DFT results

Formula; System; Method; Remark; log10 k_fwd (s⁻¹) at 200 °C; log10 k_fwd (s⁻¹) at 300 °C; log10 k_fwd (s⁻¹) at 400 °C
SiH2I2(a) → SiHI2(a) + H(a) on Si-terminated t-MoSi2(112) predosed to a coverage of 12.1 O atoms/nm²; surface cell area 1.24 nm²; harmonic transition-state theory on RPBE//rev-vdW-DF2; "the surface itself rearranges; the layer has a lower arrangement that the search missed; may include a further rebuilding of the surface; the reactant is unbound in this method, so this means little"; -2.2; 0.3; 2.1